nickel disilicide (No. 225)
functional: DFT (r2SCAN)
bulk density of states at the Fermi level: 0.272 states/(eV atom)

amorphous In-Ga oxide (In:Ga = 1:2), Ga atom (neighbours O at 1.86, 1.87, 1.88 and 1.89 Å; nearest metal Ga at 2.91 Å; 2.47 Å from the defect) at interstitial H (charge +1; as a hydroxyl; nearest metals Ga at 2.5 Å, In at 2.6 Å, In at 2.6 Å, In at 2.9 Å and In at 2.9 Å)
functional: DFT (r2SCAN)
remark: such values missed their lab check; a learned potential made the glass; includes a lasting rearrangement of the glass
quadrupole coupling C_Q of ⁷¹Ga: -6.8 MHz
field-gradient asymmetry η: 0.54

a-In–Ga–Zn–O with cation ratio In:Ga:Zn = 2:1:1, O atom (bonded to 1 In and 3 Zn; 3.52 Å from the defect) at an O vacancy holding two H (charge +2; as one H on metal and a hydroxyl; the missing O was bonded to 3 In and 1 Zn; nearest metals Zn at 1.8 Å, In at 2.1 Å, In at 2.4 Å, In at 2.4 Å and Ga at 3.8 Å)
functional: LAK on r2SCAN geometries
remark: such values missed their lab check; a learned potential made the glass
quadrupole coupling C_Q of ¹⁷O: 3.52 MHz

aqueous cleavage of the Si-O bond of Si(CH3)3-OSiH3 (a cluster model of a low-k organosilicate) by H2O2 (keeping its O-O bond), plus 3 explicit H2O, etchant conc. 1 M, proceeding associatively
functional: ωB97M-V/C-PCM//B3LYP-D4
remark: this method missed its lab check
Gibbs energy of the reactant complex relative to the separated reactants (25 °C): 32.7 kJ/mol
Gibbs energy of the intermediate relative to the separated reactants (adduct, 25 °C): 149.2 kJ/mol
Gibbs energy of the product complex relative to the separated reactants (25 °C): 41.9 kJ/mol

clean Ru(0001), surface Ru atom (bonded to H and 9 Ru; 0.1 Å below the adsorbate-free surface's top heavy atom) beside the adsorbed product of the step Ta(NMe2)5 → Ta(NMe2)4* + NMe2*, coverage = 0.99/nm2
functional: PBEsol ΔSCF on r2SCAN+rVV10 geometries
remark: its lab check passed, but had no case like this; the product may have lower forms
core-level Ru 3d5/2 binding energy (from the Fermi level, calibrated to one measured line): 279.69 eV
core-level Ru 3d5/2 binding-energy shift (relative to the substrate's own line): -0.30 eV

the reaction MoO2Cl2* + SiH3* → MoO2Cl* + SiH3Cl* on Mo/Si-terminated tetragonal MoSi2(110)
functional: RPBE//rev-vdW-DF2
activation barrier from the separately adsorbed reactants: 0.60 eV

a-InGaZnO₄ (6.9 OH/nm²), tetrakis(dimethylamido)hafnium adsorbed on a full inhibitor layer of butanethiol (bound by BuSH + OH* → C4H9S* + H2O; 5.2 per nm²), less one molecule per cell,, slab cell with a surface area of 1.16 nm²
functional: transition-state theory on r2SCAN+rVV10
remark: not checked against measurements; one patch of a glass that a learned potential made; the slab has a lower form; with estimated vibrations
log10 of the rate constant of molecular desorption in s⁻¹ (150 °C): 12.5

α-cristobalite SiO₂(101) slab terminated by 2.4 Me3SiO and 2.4 OH groups per nm² of surface, O atom (in OH; bonded to H, and to C of the surface; accepting an H bond from O, donating an H bond to O) of reacted H2O2 (split into CH4O (with CH3 from the slab, with no bond to the surface) and OH (on Si)), coverage = 0.61/nm2
functional: HSE06 ΔSCF on r2SCAN+rVV10 geometries
remark: its lab check passed, but had no case like this; one of several forms of this termination; other products may be lower
core-level O 1s binding energy (from the vacuum level of the adsorbate-free surface, calibrated to one measured line): 537.58 eV
core-level O 1s binding-energy shift (relative to the substrate's own line): 0.35 eV

an extra La atom in hydrogenated amorphous silicon carbonitride (SiCN:H) with 39% H, Fermi level at mid-gap
functional: HSE06 on r2SCAN geometries
remark: not checked against measurements; the glass is a bond-switching model
most stable charge state: 1 e

Ir(CH₂CHCH₂)(CO)₃_ad → Ir(CH₂CHCH)(CO)₃_ad + H_ad on IrSi (011) (Si-terminated, axes b < a < c)
functional: harmonic transition-state theory on RPBE//rev-vdW-DF2
log10 of the forward rate constant in s⁻¹ (200 °C): -2.8
log10 of the forward rate constant in s⁻¹ (300 °C): 0.1
log10 of the forward rate constant in s⁻¹ (400 °C): 2.2
log10 of the backward rate constant in s⁻¹ (300 °C, per site at unit coverages): 2.0
log10 of the reaction probability per collision from the gas (300 °C): -12.0

solid Ru(C5H3BrI)(C5H5) (C5H3BrI has SMILES Brc1c[cH-]cc1I), molecular crystal, space group P212121, 4 formula units per primitive cell, hypothetical packing copied from the Fe analogue
functional: rev-vdW-DF2
density: 2.717 g/cm³
shortest lattice constant: 9.860 Å
middle lattice constant: 10.120 Å
longest lattice constant: 10.682 Å
lowest optical phonon wavenumber at Γ: 31 cm-1

clean Si₀.₂₅Ge₀.₇₅(001)-(2×1) surface of a layer commensurate with the silicon lattice (−3.0% in-plane strain), reaction AsH3(g) → AsH2* + H* (dissociative adsorption) at the two atoms of one dimer (bare Si and bare Si), lateral cell area of 2.36 nm²
functional: rev-vdW-DF2//r2SCAN+rVV10
remark: not checked against measurements; one random arrangement of the alloy
adsorption energy before reaction (negative if bound): -0.73 eV
reaction energy (from the separated reactants to the product): -2.12 eV

gas-phase reaction Ir(thd)(chd) + H2 → IrH(chd) + Hthd, chd: 1,3-cyclohexadiene, thd: 2,2,6,6-tetramethyl-3,5-heptanedionato
functional: r2SCAN-D4//PBE0-D3(BJ)
remark: not checked against measurements
reaction enthalpy at 298 K: 161.3 kJ/mol

a single Mo adatom on one layer of pseudomorphic Au on W(110)
functional: r2SCAN+rVV10
remark: the added element's arrangement is assumed
energy change on exchange with a surface atom: -2.605 eV

electron-impact polar dissociation of Ru(O₂CH) gas to O₂CH⁻ + Ru⁺
functional: B2GP-PLYP-D3(BJ)//ωB97X-D3(BJ)
remark: not checked against measurements; an atom's spin-orbit lowering may be too small
thermochemical threshold energy at 0 K: 7.43 eV

clean Co(0001), reaction EtOH → OEt* + H* (by O-H scission; EtOH = ethanol), slab cell with a surface area of 0.84 nm²
functional: RPBE//r2SCAN+rVV10
remark: r2SCAN+rVV10 missed its lab check on barriers
activation barrier (from the adsorbed state): 0.98 eV
transition-state energy (relative to the separated reactants): 1.06 eV

gaseous GaH(OH)⁺, singlet, cation of: hydrido(hydroxo)gallium
functional: ωB97X-D3(BJ)
harmonic wavenumber (mode 1 of 6 in ascending order): 487 cm-1
harmonic wavenumber (mode 2 of 6 in ascending order): 503 cm-1
harmonic wavenumber (mode 3 of 6 in ascending order): 671 cm-1
harmonic wavenumber (mode 4 of 6 in ascending order): 870 cm-1
harmonic wavenumber (mode 5 of 6 in ascending order): 2217 cm-1
harmonic wavenumber (mode 6 of 6 in ascending order): 3852 cm-1

a-In–Ga–Zn–O with cation ratio In:Ga:Zn = 4:2:3, O atom (bonded to 1 Ga and 2 Zn; 3.23 Å from the defect) at an O vacancy holding one H (charge +1; as H on metal; the missing O was bonded to 1 In, 1 Ga and 1 Zn; nearest metals Ga at 1.9 Å, Zn at 2.3 Å, In at 2.6 Å, Zn at 3.0 Å and In at 3.5 Å)
functional: DFT (r2SCAN)
remark: not checked against measurements; a learned potential made the glass; without the cell's charged background, about 0.2 eV higher per unit of positive charge; with the core hole its sign may differ
initial-state O 1s binding-energy shift (relative to its element's mean in the defect-free film): -0.74 eV
initial-state O 1s binding-energy shift (relative to the same atom without the defect): 0.20 eV

alpha-tellurium dioxide, Sb replacing Te (Sb(Te))
functional: DD-RSH-CAM
distance from the Sb atom to its nearest neighbour, O (charge +1): 1.85 Å
displacement of the Sb atom from the lattice site (charge +1): 0.48 Å
distance from the Sb atom to its nearest neighbour, O (charge -1): 1.95 Å
displacement of the Sb atom from the lattice site (charge -1): 0.07 Å

aqueous ligand substitution [ZnCl₃(H₂O)]⁻ + Cl⁻ → [ZnCl₄]²⁻ + H₂O
functional: ωB97M-V/SMD//B3LYP-D4 with 12 explicit outer waters
remark: this method missed its lab check; the method's mean absolute error on like measurements is 1.8 log units
log10 of the binding constant at 25 °C: -1.6
standard Gibbs energy of reaction at 25 °C: 9.0 kJ/mol

aqueous [Sc(HO2)2(H2O)4]⁺, dodecahedral, singlet, ligand bound by 2 O and 2 OH, protonated at coordinated O ×2; ligand, in any protonation state: peroxide
functional: B3LYP-D4/C-PCM with 12 explicit outer waters
mean bond length from Sc to the ligand's O: 2.056 Å
mean bond length from Sc to the ligand's OH: 2.227 Å
mean bond length from Sc to water: 2.268 Å
number of hydrogen bonds donated to the outer waters: 10
number of hydrogen bonds accepted from the outer waters: 4

gas-phase reaction HfMe4 + NH3 → HfMe3(NH2) + CH4
functional: r2SCAN-D4//PBE0-D3(BJ)
remark: not checked against measurements
reaction enthalpy at 298 K: -117.4 kJ/mol

bare Si(100), with buckled dimers (p(2×2)), Al atom (bonded to H and 2 C, and to 3 Si of the surface) of intact adsorbed AlHMe2, coverage 0.85 per nm²
functional: r2SCAN+rVV10
remark: at best metastable, as a reacted form is lower
bond length Al-H: 1.82 Å
shortest bond length Al-C: 1.93 Å
longest bond length Al-C: 2.18 Å
shortest bond length Al-Si (to the surface): 2.42 Å
longest bond length Al-Si (to the surface): 2.68 Å
height above the adsorbate-free surface's top heavy atom: 0.6 Å

elementary step Ta(NH₃)I₃* → Ta(NH₃)I₂* + I* on the N-terminated (101̄1) surface of ε-phase TaN
functional: RPBE//rev-vdW-DF2
remark: the saddle has no imaginary mode on a rigid slab
activation barrier from the adsorbed reactant: 0.01 eV

O dangling bond (backed by one Si) with F in place of the O near the interface of SiO2 on the polar faces of 4H-SiC, 3.3 Å from interface 1 on the amorphous SiO₂ side, Si-face (0001) 4H-SiC/SiO₂ interface
functional: hybrid DFT (HSE06)
remark: one site in one model
net spin moment (charge state 0): 0.00 μB
length of the F atom's shortest bond, to Si (charge state 0): 1.568 Å
intrinsic atomic orbital (IAO) charge of the F atom (charge state 0): -0.53 e

enol-Hacac(ads) on pristine TiN(100), molecular adsorption, coverage 0.86 nm⁻²
functional: vdW-DF2
remark: the same calculation in r2SCAN+rVV10 missed its lab check
adsorption energy (negative if bound): -1.54 eV

gas-phase dissociative electron attachment e⁻ + MoCl(OMe) → MoCl⁻ + OCH3
functional: B2GP-PLYP-D3(BJ)//ωB97X-D3(BJ)
remark: not checked against measurements; a ground state's spin is unsure
thermochemical threshold energy at 0 K: 2.59 eV

nitrogen substituting for oxygen in amorphous indium zinc oxide with In:Zn = 1:2
functional: DFT (r2SCAN)
remark: a learned potential made the glass; not checked against measurements, and a related check on crystals missed
standard deviation over sites of the transition level (+1/-1): 0.19 eV
standard deviation over sites of the transition level above valence band (+1/-1): 0.23 eV

SiBr₂I₂ adsorbate on the Si termination of HfSi(210) (axis convention b < c < a)
functional: rev-vdW-DF2
remark: an adsorbate has partly split; some starts fell apart, so it may be short-lived
shortest bond from adsorbate Br to surface Hf: 2.86 Å
shortest bond from adsorbate Si to surface Si: 2.43 Å
shortest bond from adsorbate I to surface Hf: 2.88 Å
longest Br-Si bond length within the adsorbate: 2.85 Å
longest Si-I bond length within the adsorbate: 3.10 Å

a-In–Ga–Zn–O with cation ratio In:Ga:Zn = 5:1:3, In atom (bonded to 5 O at 2.07 to 2.23 Å), melt-quench model no. 2, without defects
functional: r2SCAN with semicore states
remark: such values missed their lab check, which had only other elements; a learned potential made the glass
quadrupole coupling C_Q of ¹¹⁵In: 129 MHz

amorphous In-Ga-Zn oxide (In:Ga:Zn = 2:3:1), O atom (bonded to 2 In and 1 Ga; 3.56 Å from the defect) at an O vacancy holding one H (charge +1; as H on metal; the missing O was bonded to 2 In, 1 Ga and 1 Zn; nearest metals Ga at 1.8 Å, In at 2.1 Å, Zn at 2.5 Å, In at 2.5 Å and In at 3.6 Å)
functional: HSE06 on r2SCAN geometries
remark: such values missed their lab check; a learned potential made the glass
quadrupole coupling C_Q of ¹⁷O: 6.08 MHz

amorphous Si3N4 with 4.3 NH2 and 4.3 NH per nm², reaction [C5H7O2]* + Ru(EtCp)(NC4H4) → EtCp* + [C5H7O2]Ru(NC4H4) (Ru(EtCp)(NC4H4) = (ethylcyclopentadienyl)(pyrrolyl)ruthenium) at a full inhibitor layer of acetylacetone (enol) (bound by Hacac + NH2* → C5H7O2* + NH3; 3.4 per nm²), less one molecule per cell,, 1.16 nm² cell
functional: optB88-vdW//r2SCAN+rVV10
remark: not checked against measurements; from a constrained structure, not a true saddle; its edge-sharing tetrahedra may be unusually reactive; one patch of a glass that a learned potential made; the slab has a lower form
transition-state energy (relative to the separated reactants): 5.14 eV
activation barrier (from the adsorbed state): 6.22 eV